Computed values

Task: estimate the r2SCAN result for Ba2BiTaO6 (space group C2/m) (+3% biaxial strain in the (100) plane, other dimensions held).
Answer: avg. NN distance r_NN 2.204 Å, minimum first-shell distance around Bi 2.341 Å and distance from Bi to its farthest first-shell neighbor 2.433 Å

Q: What does r2SCAN give for ordered TaGe₀.₂₅Si₁.₇₅ (space group No. 25) (on the lattice of W4GeSi7)?
A: The avg. NN distance r_NN is 2.595 Å and the Ta-site bond length averaged over the 10 nearest neighbours is 2.629 Å.